Within BEEF-vdW, SiTeS in C2, No. 5 (remark: doubtful: the cell and its end members may not have kept one structure) is found to have a SiS2–SiTe2 mixing energy (Ibam endmembers as reference) of 27.24 meV/atom. Ag3PtAlGa in Pm was studied in DFT-HSE06, where its average DOS within approximately ±0.4 eV of the Fermi level equals 0.228 states/eV per atom. Zn2AgPd in Fm-3m, No. 225 was studied in rev-vdW-DF2, where its average DOS within approximately ±0.2 eV of the Fermi level equals 0.304 states/eV per atom and its average Fermi velocity equals 11.64 10⁵ m/s. A Ga-on-Zn substitution in Zn2Pt3Ti2 in R-3m, No. 166 (1 in 8) was studied in r2SCAN+rVV10+SOC, where its substitution energy equals -0.05 eV. Within DFT-r2SCAN, a neutral P monovacancy (next to 2 Al and 2 In) in Al2InP2As in Cm, No. 8 (36-atom cell) is found to have a calculated widest DOS gap near the Fermi level EF of 1.315 eV and a calculated energy separation between the highest filled and lowest empty states of 0.000 eV. A Cu-on-Zn substitution in Al3ZnSc2 in P6_3/mmc, No. 194 (1 in 6) was studied in DFT-PBEsol, where its average DOS within approximately ±0.4 eV of the Fermi level equals 0.707 states/eV per atom. A neutral Ge vacancy in SrRhGe2Si in I4mm (25-atom cell) was studied in DFT-r2SCAN, where its average DOS within approximately ±0.4 eV of the Fermi level equals 0.405 states/eV per atom. Within DFT-HSE06, Cu2Os2LaC in P4/mmm, No. 123 is found to have a calculated bandgap of 0.00 eV. Within PBEsol+DMFT, the (110) surface of MnRhTe in F-43m (8.6 Å film) is found to have a largest long-lived d-shell local moment in the paramagnetic state of 3.976 μ_B and a max. instantaneous d moment of 4.059 μ_B. The (1 0 0) face of VGeSb in P4/nmm, No. 129 (3.6 Å film) was studied in DFT-PBEsol, where its average DOS within approximately ±0.2 eV of the Fermi level equals 0.593 states/eV per atom, its near-EF spin polarization equals 30.78 % and its maximum local spin moment equals 1.667 μ_B. Substitutional Zn in hcp titanium (1 in 36) was studied in r2SCAN+rVV10, where its average DOS within approximately ±0.4 eV of the Fermi level equals 1.091 states/eV per atom. A neutral Rh monovacancy (4-fold site) in PdRh5Se8 in I-4m2, No. 119 (28-atom cell) was studied in DFT-r2SCAN, where its mean radial displacement of the defect's first coordination shell (positive outward) equals 0.022 Å and its maximum change in position of a host atom equals 0.058 Å. Within DFT-r2SCAN, a Mn-on-Rh substitution in Bi2Rh3S2 in R-3m, No. 166 (1 in 12) is found to have an average DOS within approximately ±0.4 eV of the Fermi level of 0.452 states/eV per atom, a near-EF spin polarization of -3.45 % and a maximum local spin moment of 3.671 μ_B. InZr2 in P6_3/mmc, No. 194 was studied in DFT-r2SCAN, where its a-axis lattice constant equals 5.061 Å and its lattice parameter c equals 6.050 Å. Ni3Fe5 in R3m, No. 160 was studied in DFT-r2SCAN, where its average DOS within approximately ±0.4 eV of the Fermi level equals 0.849 states/eV per atom, its near-EF spin polarization equals -68.15 % and its maximum local spin moment equals 2.944 μ_B. A neutral In monovacancy in InV3C2 in P6_3/mmc, No. 194 (48-atom cell) was studied in DFT-HSE06, where its average DOS within approximately ±0.4 eV of the Fermi level equals 0.439 states/eV per atom. Within vdW-DF3-opt1, Al2ScYN4 in R3m, No. 160 is found to have a directional harmonic mean hole mass ⟨1/mh*⟩⁻¹ of 0.419 m_0. Within r2SCAN+rVV10, ZnMoO4 in C2/c is found to have an average electron effective mass of 3.97 m_0. The (11-20) surface of Zr2GaN in R3m (4.8 Å film) was studied in DFT-r2SCAN, where its work function equals 3.34 eV. A Sn-on-Ga substitution in GaCo2Zr5 in I4/mcm, No. 140 (1 in 4) was studied in DFT-PBEsol, where its average DOS within approximately ±0.4 eV of the Fermi level equals 1.198 states/eV per atom. Within SOGGA, the (11-20) face of Sc2C (discandium carbide) in P-3m1, No. 164 (11.5 Å film) (remark: doubtful: it includes the strain energy of another functional's geometry) is found to have a surface energy γ of 1.76 J/m². AgTlK2H4 in Imm2, No. 44 was studied in DFT-HSE06, where its mass density equals 4.350 g/cm3, its average nearest-neighbour interatomic distance equals 2.126 Å, its a-axis lattice constant equals 5.843 Å, its cell parameter along the b axis equals 8.453 Å, its lattice parameter c equals 6.098 Å and its average nearest-neighbor distance around Tl (CN = 3) equals 2.238 Å. Y8Si3Ge5O28 in P1, No. 1 was studied in DFT-r2SCAN (remark: doubtful: the cell isn't fully relaxed), where its V/N equals 12.7 Å³ per atom. Within DFT-PBEsol, Pd2CoFe in I4/mmm, No. 139 is found to have an average DOS within approximately ±0.4 eV of the Fermi level of 0.879 states/eV per atom, a near-EF spin polarization of -63.18 % and a maximum local spin moment of 3.035 μ_B. The (1 1 0) face of InNbZr2 in P4/mmm, No. 123 (5.0 Å film) was studied in DFT-PBEsol, where its surface energy γ equals 1.69 J/m². The (1 0 0) face of InAu4Si in P-1, No. 2 (4.5 Å film) was studied in SG4 (remark: doubtful), where its average DOS within approximately ±0.2 eV of the Fermi level equals 0.375 states/eV per atom. Within PET-OMAD-S (machine-learned potential), the (11-20) surface of GaAl2N2P in P3m1 (5.0 Å film) is found to have a surface energy γ of 1.14 J/m². Sc substituting for Zr in a sheet of ZrTiSe2Te2 (1 in 12) was studied in BEEF-vdW, where its maximum local spin moment equals 0.092 μ_B. A Ru-on-Hg substitution in stannite HgCu2SiTe4 (1 in 4) was studied in DFT-HSE06 (remark: doubtful: it includes the strain energy of another functional's geometry), where its substitution energy equals 2.05 eV. A neutral Se-on-Te antisite defect in a sheet of Hf3S2SeTe3 (36-atom cell) was studied in DFT-PBEsol (remark: doubtful), where its work function equals 4.71 eV. Within HSE12, the (010) surface of Pd3Te2 in Ibam (10.9 Å film) is found to have an average DOS within approximately ±0.2 eV of the Fermi level of 0.479 states/eV per atom. The (1 0 0) face of Zn3Mg2S5 in I-4m2, No. 119 (5.8 Å film) was studied in DFT-PBEsol, where its ionization potential equals 5.79 eV.